DFT results

Ba2AsVO6 in P4/mmm by DFT-HSE06 → largest spin moment on one atom 0.647 μB
orthorhombic Mg2SnTe3 in #71 by MACE-MPA-0+D3(BJ) (machine-learned potential) → shear modulus (Hill average) 26.23 GPa, Young's modulus (Hill average) 66.12 GPa, Poisson's ratio (Hill average) 0.261, longitudinal speed of sound in a polycrystal 3.810 km/s, transverse speed of sound in a polycrystal 2.168 km/s, elastic Debye temperature 238.3 K
Hf5ZrCN5 in Cm by DFT-r2SCAN → shortest distance from Hf to its first shell of neighbours 2.232 Å, longest distance from Hf to its first shell of neighbours 2.316 Å
Al6PN5 in P31m by DFT-r2SCAN → energy of formation -1.35 eV/atom
SnCdS2 in P4/mmm by optB86b-vdW → density of states within about 0.2 eV of the Fermi level 0.180 states/eV per atom, mean Fermi velocity 6.716 10⁵ m/s
trigonal TiSnS4 in #164 by PBE+D3(BJ) → bulk modulus 40 GPa
tetragonal Th2InH4 in #140, same cell size and shape as Th2AlH4 by MACE-MPA-0 (machine-learned potential) → shear modulus (Hill average) 61.46 GPa, Young's modulus (Hill average) 157.7 GPa, elastic constant C11 190.0 GPa, elastic constant C12 80.79 GPa, elastic constant C13 82.81 GPa, elastic constant C33 221.9 GPa
trigonal Ga6N5P in #156, +1% equibiaxial strain in (0001) by DFT-PBEsol → theoretical band gap 0.00 eV